First-principles data

crystal & space group & method & result \\
\hline
niobium iron nitride Nb$_3$FeN & Cmcm, no. 63 & r2SCAN & EFG tensor eigenvalue V$_{zz}$ for Fe -4.89 ×10²¹ V/m²; EFG asymmetry parameter η at the Fe site 0.74; EFG tensor eigenvalue V$_{zz}$ for N -0.69 ×10²¹ V/m²; EFG asymmetry parameter η at the N site 0.97; magnitude of the N quadrupole coupling constant 0.342 MHz; N NQR frequency ν$_{NQR}$ (highest line) 0.340 MHz \\
Y$_4$CTe$_2$S & P2/m, no. 10 & r2SCAN & EFG tensor eigenvalue V$_{zz}$ for C -0.24 ×10²¹ V/m²; EFG asymmetry parameter η at the C site 0.15; EFG tensor eigenvalue V$_{zz}$ for S -1.11 ×10²¹ V/m²; EFG asymmetry parameter η at the S site 0.64; magnitude of the S quadrupole coupling constant 1.86 MHz; S NQR frequency ν$_{NQR}$ (highest line) 0.994 MHz \\
Hf$_6$NiGa$_2$ intermetallic & P$\bar{6}$2m, no. 189 & r2SCAN & EFG tensor eigenvalue V$_{zz}$ for Ni 9.44 ×10²¹ V/m²; EFG asymmetry parameter η at the Ni site 0.00; magnitude of the Ni quadrupole coupling constant 37.0 MHz; Ni NQR frequency ν$_{NQR}$ (highest line) 18.5 MHz; EFG tensor eigenvalue V$_{zz}$ for Ga 9.48 ×10²¹ V/m²; EFG asymmetry parameter η at the Ga site 0.00 \\
NaSO$_2$ & P2/c, no. 13 & r2SCAN & EFG tensor eigenvalue V$_{zz}$ for Na 1.03 ×10²¹ V/m²; EFG asymmetry parameter η at the Na site 0.86; magnitude of the Na quadrupole coupling constant 2.60 MHz; Na NQR frequency ν$_{NQR}$ (highest line) 1.45 MHz; EFG tensor eigenvalue V$_{zz}$ for S -14.1 ×10²¹ V/m²; EFG asymmetry parameter η at the S site 0.83 \\